First-principles data

Crystal  Symmetry  System  Functional  Remark  Result
formation of adsorbed cyclopentadiene and H* from cyclo[CH₂CH₂CHCHCH]* on Pt(111)  -  -  rev-vdW-DF2  -  carbon-hydrogen distance in the activated complex (bond being broken) 1.41 angstrom; magnitude of the imaginary frequency at the transition state in the rigid-slab approximation 810 cm^-1; net Bader charge of the adsorbate at the transition state 0.20 e; zero-point energy correction to the forward activation energy -0.18 eV
wurtzite gallium(III) nitride  P6₃mc  Ni atom occupying a Ga lattice site (Ni_{Ga}), charge 0, spin 3/2, about C3v symmetry, nucleus: Ga with 4 N at 1.95 Å, 5.18 Å from the atom with the most spin  DD-PBE0 on HSE06 geometries  -  nuclear quadrupole coupling constant (NQCC) of gallium-69 1.75 MHz; net spin within the atom's Voronoi cell -0.001 electrons
CH₃O* on Cu(111)  -  surface cell area 0.9 nm²  r2SCAN+rVV10//rev-vdW-DF2  a forced packing, past saturation  adlayer energy of formation normalized per adsorbate, 12.2 adsorbates per nm², reference gases CH₄, H₂O and H₂ 1.75 eV
a 4-layer stack of InSe in AbbA BccB CbbC BaaB stacking  -  sites lettered from the bottom, anions in capitals  rev-vdW-DF2 with spin-orbit coupling  not checked against measurements  valence band edge E_v relative to the upper vacuum level (at fractional position 0.15 along the line from Γ to K) -5.622 eV; fraction of the VBM state localized on layer 1 from the bottom 16 %; fraction of the VBM state localized on layer 2 from the bottom 33 %; fraction of the VBM state localized on layer 3 from the bottom 34 %; fraction of the VBM state localized on layer 4 from the bottom 17 %; zone-center conduction-band minimum (CBM) measured from the upper-surface vacuum level -5.029 eV